[DFT-r2SCAN] tungsten silicide in #139, free-standing (110) slab, 0.68 nm thick,, 3 atomic layers, with 5.6 N atoms/nm² adsorbed in an ordered layer on the top face: perpendicular offset Δz of N above the highest-lying atom of the film = 1.06 Å, minimum distance between adsorbed N and its nearest Si neighbor = 1.84 Å, minimum distance between adsorbed N and its nearest W neighbor = 2.00 Å
[DFT-r2SCAN] metallic rhodium in #225, free-standing (111) slab, 1.1 nm thick,, 5 atomic layers, with 8 N atoms/nm² adsorbed in an ordered layer on the top face (remark: magnetic here, unlike the bulk, perhaps spuriously; the adsorbed layer is unstable against desorbing as molecules): perpendicular offset Δz of N above the highest-lying atom of the film = 1.07 Å, minimum distance between adsorbed N and its nearest Rh neighbor = 1.84 Å
[DFT-r2SCAN] Mo in Im-3m, free-standing 1.78 nm thick (110) film, 8 atomic layers, with 7.1 N atoms/nm² adsorbed in an ordered layer on the top face: perpendicular offset Δz of N above the highest-lying atom of the film = 1.02 Å, minimum distance between adsorbed N and its nearest Mo neighbor = 1.95 Å
[DFT-r2SCAN] nickel monoaluminide in #221, free-standing (111) slab, 1.07 nm thick,, 13 atomic layers, both faces Al-terminated, with 7.1 N atoms/nm² adsorbed in an ordered layer on the top face: perpendicular offset Δz of N above the highest-lying atom of the film = 0.21 Å, minimum distance between adsorbed N and its nearest Ni neighbor = 1.90 Å, minimum distance between adsorbed N and its nearest Al neighbor = 2.01 Å
[DFT-r2SCAN] Cu in Fm-3m, free-standing 0.62 nm thick (111) film, 3 atomic layers, with 9 N atoms/nm² adsorbed in an ordered layer on the top face (remark: the adsorbed layer is unstable against desorbing as molecules): perpendicular offset Δz of N above the highest-lying atom of the film = 1.00 Å, minimum distance between adsorbed N and its nearest Cu neighbor = 1.82 Å